Calculated properties

A substitutional germanium impurity at the silicon site paired with a substitutional carbon impurity at the silicon site in quartz (silicon(IV) oxide) (space group P3$_{2}$21, No. 154) (charge -1, spin 1/2, about C1 symmetry, nucleus: O with 1 Si at 1.60 Å and 1 Ge at 1.81 Å, 1.81 Å from the atom with the most spin) was studied in r2SCAN on HSE06 geometries (remark: this charge is never the stable one), where its quadrupole coupling eQVzz/h of ¹⁷O equals -5.89 MHz and its net spin on the atom (in its Voronoi cell) equals 0.037 electrons.
Within DD-PBE0 on HSE06 geometries, Al on Hf's site next to F on O's site in monoclinic HfO2 (space group P21/c) (charge +1, spin 1/2, on the O site with 3 Hf at a mean 2.08 Å, about C1 symmetry, nucleus: O with 3 Hf at 2.05 to 2.15 Å, 2.67 Å from the atom with the most spin) (remark: a lower, rearranged state exists; the sign means little, as η is near 1) is found to have a quadrupole coupling eQVzz/h of ¹⁷O of 0.62 MHz.
Within r2SCAN on HSE06 geometries, a substitutional phosphorus impurity at the aluminum site in α-aluminum(III) oxide (space group R$\bar{3}$c, No. 167) (charge +1, spin 1/2, about C3 symmetry, nucleus: O with 3 Al at 1.81 to 1.94 Å, 2.23 Å from the atom with the most spin, mean of 3 alike) (remark: this charge is never the stable one) is found to have a quadrupole coupling eQVzz/h of ¹⁷O of 2.06 MHz and a net spin on the atom (in its Voronoi cell) of 0.104 electrons.
An oxygen vacancy defect paired with a substitutional nitrogen impurity at the oxygen site in indium gallium zinc oxide (space group P2/m, No. 10) (Ga and Zn ordered in rows, charge 0, spin 1/2, on the O site with 2 Ga and 2 Zn at a mean 1.99 Å and the O site with 2 Ga and 2 Zn at a mean 2.03 Å, about C1 symmetry, nucleus: O with 1 Ga at 1.93 Å and 3 In at 2.22 to 2.23 Å, 1.93 Å from the atom with the most spin) was studied in r2SCAN on HSE06 geometries (remark: this charge is never the stable one), where its quadrupole coupling eQVzz/h of ¹⁷O equals -2.59 MHz and its net spin on the atom (in its Voronoi cell) equals 0.067 electrons.
Within r2SCAN on HSE06 geometries, a substitutional cobalt impurity at the zinc site in zinc monoxide (charge +1, spin 2, about Cs symmetry, nucleus: O with 4 Zn at 1.95 to 1.98 Å, 4.96 Å from the atom with the most spin, mean of 3 alike) is found to have a quadrupole coupling eQVzz/h of ¹⁷O of -0.41 MHz and a net spin on the atom (in its Voronoi cell) of 0.006 electrons.
B on Si's site in HfSiO4 (space group I41/amd) (charge +1, spin 1, about C2v symmetry, nucleus: O with 1 Si at 1.63 Å and 2 Hf at 2.07 to 2.39 Å, 2.82 Å from the atom with the most spin, mean of 2 alike) was studied in DD-PBE0 on HSE06 geometries (remark: a lower, rearranged state exists; the sign means little, as η is near 1), where its quadrupole coupling eQVzz/h of ¹⁷O equals 2.80 MHz.
An yttrium vacancy defect in cubic yttrium sesquioxide (charge +1, spin 1, on the Y site with 6 O at a mean 2.28 Å, about C1 symmetry, nucleus: O with 1 O at 1.32 Å and 2 Y at 2.58 to 2.62 Å, 3.84 Å from the atom with the most spin, mean of 2 alike) was studied in HSE06 (remark: the state is in doubt; the sign means little, as η is near 1), where its quadrupole coupling eQVzz/h of ¹⁷O equals 15.0 MHz and its field-gradient asymmetry η equals 0.93.
Zn on In's site next to a vacancy of In in bixbyite In2O3 (space group Ia-3) (charge -1, spin 1/2, on the In site with 6 O at a mean 2.18 Å and the In site with 6 O at a mean 2.19 Å, about C1 symmetry, nucleus: O with 1 Zn at 2.13 Å and 3 In at 2.17 to 2.20 Å, 2.88 Å from the atom with the most spin) was studied in DD-PBE0 on HSE06 geometries (remark: the sign means little, as η is near 1), where its quadrupole coupling eQVzz/h of ¹⁷O equals 0.82 MHz.
A substitutional copper impurity at the titanium site in rutile (titanium(IV) oxide) (charge +2, spin 5/2, about C1 symmetry, nucleus: O with 3 Ti at 1.92 to 2.09 Å, 3.49 Å from the atom with the most spin, mean of 2 alike) was studied in r2SCAN on HSE06 geometries (remark: a lower, rearranged state exists), where its quadrupole coupling eQVzz/h of ¹⁷O equals -1.59 MHz and its net spin on the atom (in its Voronoi cell) equals 0.082 electrons.
A substitutional oxygen impurity at the carbon site in 4H-carborundum (4H polytype, charge +1, spin 1/2, on the hexagonal site of C, about Cs symmetry, nucleus: O with 3 Si at 1.83 to 1.85 Å, part of the defect, 2.6 Å from the atom with the most spin) was studied in r2SCAN on HSE06 geometries, where its quadrupole coupling eQVzz/h of ¹⁷O equals 6.01 MHz and its net spin on the atom (in its Voronoi cell) equals 0.106 electrons.
A substitutional carbon impurity at the oxygen site in baddeleyite (zirconium(IV) oxide) (charge +3, spin 1/2, on the O site with 3 Zr at a mean 2.09 Å, about C1 symmetry, nucleus: O with 4 Zr at 2.11 to 2.32 Å, 4.22 Å from the atom with the most spin) was studied in r2SCAN on HSE06 geometries, where its quadrupole coupling eQVzz/h of ¹⁷O equals 0.72 MHz and its net spin on the atom (in its Voronoi cell) equals 0.015 electrons.
Within HSE06, a substitutional chromium impurity at the gallium site in monoclinic gallium sesquioxide (charge +2, spin 1/2, on the Ga site with 4 O at a mean 1.84 Å, about Cs symmetry, nucleus: O with 1 Cr at 1.69 Å and 1 Ga at 2.14 Å, 1.69 Å from the atom with the most spin) (remark: the sign means little, as η is near 1) is found to have a quadrupole coupling eQVzz/h of ¹⁷O of 2.66 MHz and a field-gradient asymmetry η of 0.99.
Within r2SCAN on HSE06 geometries, a substitutional magnesium impurity at the hafnium site in hafnium zirconate (space group Pc, No. 7) (polar orthorhombic phase, Hf and Zr in alternate (001) planes, charge -1, spin 1/2, about C1 symmetry, nucleus: O with 2 Zr at 2.05 to 2.14 Å and 1 Hf at 2.14 Å, 2.79 Å from the atom with the most spin) is found to have a quadrupole coupling eQVzz/h of ¹⁷O of 2.08 MHz and a net spin on the atom (in its Voronoi cell) of 0.024 electrons.